Calculated properties

Task: estimate the r²SCAN+rVV10 result for hexagonal CdSe.
Answer: hole mass (harmonic mean over directions) 0.262 m_e
As measured, it has a hole mass of 0.6 m_e (density-of-states).

Q: What does MACE-MPA-0 (machine-learned potential) give for InI in P63/mmc, No. 194 (remark: doubtful: it relaxed to a cell whose proportions differ from the given one's by over 8%)?
A: The energy of formation is -0.6 eV per atom.
In the lab, InI (orthorhombic, Cmcm) shows a formation enthalpy of -116 kJ/mol.

Task: estimate the DFT-PBEsol result for ordered In0.5Al0.5N in R-3m, No. 166 (+2% (0001) biaxial strain).
Answer: volume 11 Å³ per atom

Q: What does DFT-PBEsol give for 2H-LiNbS2?
A: The lattice constant a is 3.330 Å, the lattice constant c is 12.85 Å, the density is 4.412 g/cm³, the mean distance to the nearest neighbour is 2.491 Å, the shortest distance from Nb to its first shell of neighbours is 2.477 Å and the longest distance from Nb to its first shell of neighbours is 2.477 Å.
In experiments on it, a = 3.331, c = 12.9 Å.